Compound, Symmetry, Theory, Result
tetragonal Ba2AgIn3Sn4, "P-4m2, no. 115", r2SCAN, "electrons per atom (filled shells, In 5p) 2.2; band centre from the Fermi level (filled shells, In 5p) -3.68 eV; electrons per atom (filled shells, Sn 5s) 1.5; band centre from the Fermi level (filled shells, Sn 5s) -7.38 eV; electrons per atom (filled shells, Sn 5p) 3.0; band centre from the Fermi level (filled shells, Sn 5p) -2.73 eV"
Ca2Ir4AlGe3, P-4m2, r2SCAN, "electrons per atom (filled shells, Ge 4p) 3.0; band centre from the Fermi level (filled shells, Ge 4p) -4.20 eV"
tetragonal Ba4Zn3Bi8, "P-4m2, no. 115", r2SCAN+rVV10, "electrons per atom (filled shells, Ba 5p) 6.0; band centre from the Fermi level (filled shells, Ba 5p) -13.59 eV; electrons per atom (filled shells, Zn 3d) 10; band centre from the Fermi level (filled shells, Zn 3d) -7.55 eV; electrons per atom (filled shells, Bi 6s) 1.9; band centre from the Fermi level (filled shells, Bi 6s) -10.52 eV"
rhombohedral Y3Fe2CoNi6, "R-3m, no. 166", r2SCAN, "electrons per atom (filled shells, Ni 3d) 8.8; band centre from the Fermi level (filled shells, Ni 3d) -2.13 eV"